crystal; space group; lab value; theory; shear modulus [GPa]; Young's modulus [GPa]
tetragonal Nb2Tc; #139; -; r²SCAN; 100; 261
tetragonal As4Ba3Mn4Te5Zn4; #131; -; r2SCAN+rVV10; 26; 67
TiCo6Ga; Fm-3m; -; GGA-PBEsol; 71; 192
nitratine (NaNO3); R-3c; shear modulus = 12 GPa (nitratine, single crystal, 298 K, isotropic average); r²SCAN; 16; 41
rhombohedral Be4CaP2Si; #166; -; r²SCAN; 72; 170
hexagonal C2GeMn2Ta; #194; -; r²SCAN; 102; 245
rhombohedral ReTeTh2; #166; -; r2SCAN+rVV10; 38.5; 101
rhombohedral BaFe2O4; #166; -; r²SCAN; 18; 50
tetragonal Ga2Se4Sr; #97; -; r2SCAN+rVV10; 23; 57
orthorhombic Ba2CrKO12Ru2SrTi; #67; -; r²SCAN; 111; 274
triclinic AlCo3NiSi3; #1; -; r²SCAN; 123; 313
cubic FeRu2Sc; #225; -; r²SCAN; 88; 228
monoclinic N2TiV; #13; -; r²SCAN; 189; 460
NaV3O6; P21/c; -; r²SCAN; 82; 209
orthorhombic B2C5LiN; #44; -; r²SCAN; 89; 217
orthorhombic MoS4ScZn; #74; -; r²SCAN; 35; 92
monoclinic F7Mn2Mo; #5; -; r2SCAN+U; 20; 55
hexagonal PaPt2Sn; #194; -; DFT-LDA; 36; 102
monoclinic S4Sn3; #12; -; r2SCAN+rVV10; 21; 54
monoclinic O16V7W; #8; -; r2SCAN+U; 114; 292
MnCr2S4; C2/m; -; r²SCAN; 45; 112
NaGaSn7; P-43m; -; r2SCAN+rVV10; 28; 69
hexagonal Co6SiTa6; #194; -; r²SCAN; 133; 340
tetragonal Mo2N; #141; Mo2N (fcc, Fm-3m): Young's modulus = 401 GPa (film, nanoindentation); r²SCAN; 92; 252
sulvanite-type Cu3Se4Ta; #215; -; r2SCAN+rVV10; 26; 64
tetragonal AlCr8Cu2S16Sc; #115; -; r²SCAN; 40; 105
monoclinic InO8V3; #15; -; r2SCAN+U; 51; 130
MgV2(BO3)2; Pnnm; -; r2SCAN+U; 74; 189
monoclinic Cu2MoO5; #15; -; r²SCAN; 19; 54
monoclinic AlCrCuO4; #15; -; r2SCAN+U; 88; 229
CdMn4O5; I-4; -; r2SCAN+U; 23; 65
B3 BeSe; -; -; r²SCAN; 57; 138